First-principles data

| Formula | Symmetry | System | Method | Remark | Result | observed |
|---|---|---|---|---|---|---|
| Fe4Co3Pd | Im-3m, no. 229 | [001]–[110] shear strain: +3.6% | LDA | - | average DOS within approximately ±0.2 eV of the Fermi level 1.105 states/eV per atom; spin polarization near the Fermi level -72.84 %; largest on-site spin moment 2.698 μ_B; total energy per atom referenced to zero strain 6.347 meV/atom; stress in shear 5.086 GPa | - |
| Gd2Ir3Pb5 | Cmc21, no. 36 | - | PBE+U | - | theoretical lowest unoccupied minus highest occupied band energy on the Brillouin-zone sampling grid (can exceed the band gap, 0 if smaller than 0.1 eV) 0.00 eV | - |
| PdZnAl | F-43m, no. 216 | - | rSCAN | - | volume 17.0 Å^3/atom | - |
| ordered PbTi0.5Zr0.5O3 | P4/mmm, no. 123 | pressurized to 4.5 GPa | PBEsol | - | volume 12.9 Å^3/atom | - |
| TaVO5 | Pmn21, no. 31 | ε_biax = +1.6% in the (010) plane, all other strains zero | WC | - | total energy per atom referenced to zero strain 8.499 meV/atom; direction-averaged in-plane stress σip (positive for tension) 6.249 GPa | - |
| In | I4/mmm | +1.2% biaxial strain in the (001) plane | PBE | - | calculated density 6.872 g/cm³; mean NN distance 3.359 Å; strain component in the direction normal to (001) -1.482 % | unstrained In (distorted ccp, I4/mmm): density = 7.31 g/cm³ |
| ordered PbHf0.5Ti0.5O3 | P4mm, no. 99 | - | PBE | doubtful | electron effective mass m* 0.94 m0 | - |
| NaZn2Mg2 | I4/mmm, no. 139 | - | LDA | - | lowest zone-center optical phonon frequency (negative if imaginary) 93.32 cm^-1 | - |
| TiTa3Co8 | P3m1, no. 156 | uniaxial strain ε = +1.5% along [0001] | PBEsol | - | average DOS within approximately ±0.4 eV of the Fermi level 1.436 states/eV per atom; total energy per atom referenced to zero strain 3.099 meV/atom; σ_uniaxial (tensile > 0) 5.530 GPa | - |
| β-Si3N4 | P63/m, no. 176 | uniaxial strain ε = +2.4% along [1-100] | GFN1-xTB (tight binding) | - | electron effective mass m* 1.26 m0 | Si3N4 (amorphous): electron mass = 0.5 m_e (film, approximate value) |
| TiSiC2 | P3m1, no. 156 | +3.6% biaxial strain parallel to (0001) | PBE | - | unit cell dimension a 3.312 Å; c-axis length 20.94 Å; calculated density 3.338 g/cm³; mean NN distance 1.962 Å; minimum first-shell distance around Si 1.894 Å; maximum first-shell bond length around silicon 2.005 Å | - |
| NaCl-type GaAs | - | - | PBEsol | doubtful | relative energy vs. the sphalerite-type polymorph 247.4 meV/atom | - |